Calculations on TaNbN2 [P-6m2] with r2SCAN yield a magnetic moment per atom of 0.00 μ_B/atom.
Calculations on YInTe3 [Fddd] with r2SCAN yield a magnetic moment per atom of 0.00 μ_B/atom.
With r2SCAN, we obtain for BaNb2O6 (barium metaniobate) [Cm] a magnetic moment per atom of 0.00 μ_B/atom.
Calculations on Cr4C3N [P-6m2] with r2SCAN yield a magnetic moment per atom of 0.00 μ_B/atom.
Calculations on Fe7TaO12 [C2/m] with r2SCAN (remark: the magnetic order is undecided) yield a magnetic moment per atom of 0.15 μ_B/atom.
With r2SCAN+rVV10, we obtain for Ru2TiSn [I4/mmm] a magnetic moment per atom of 0.00 μ_B/atom.
Calculations on InOBr (indium oxybromide) [Pmmn] with HSE06+D3 yield a magnetic moment per atom of 0.00 μ_B/atom.
With r2SCAN, we obtain for Mn3Co4As4 [R3m] a magnetic moment per atom of 0.00 μ_B/atom.